Within r2SCAN, Gd1 N1 Si62 in R3m (remark: the magnetic order is undecided) is found to have a net magnetic moment μ of 0.11 μB/atom.
MgCuAs in P4/nmm was studied in r2SCAN, where its net magnetic moment μ equals 0.00 μB/atom.
Within r2SCAN+rVV10, PtInTe in R-3m is found to have a net magnetic moment μ of 0.00 μB/atom.
Within r2SCAN, Al2 Cu2 Hg1 Te8 Zn3 in C2 is found to have a net magnetic moment μ of 0.00 μB/atom.
Within HSEsol, Pt1 S5 Te24 Zn30 in C2 is found to have a net magnetic moment μ of 0.00 μB/atom.
Na3MnCr3S8 in R-3m was studied in r2SCAN (remark: the magnetic order is undecided), where its net magnetic moment μ equals 0.80 μB/atom.
Within r2SCAN, Nb4 Rh17 Te4 in C222 is found to have a net magnetic moment μ of 0.00 μB/atom.
K1 O2 Sc1 in R-3m was studied in r2SCAN, where its net magnetic moment μ equals 0.00 μB/atom.
As3 Se6 Y7 in C2/m was studied in r2SCAN+rVV10, where its net magnetic moment μ equals 0.00 μB/atom.
ZrPtGe in Pnma was studied in r2SCAN, where its net magnetic moment μ equals 0.00 μB/atom.
Within r2SCAN, K4 S1 Te2 in P42/mcm is found to have a net magnetic moment μ of 0.00 μB/atom.
Within r2SCAN, NaOCN in R3m is found to have a net magnetic moment μ of 0.00 μB/atom.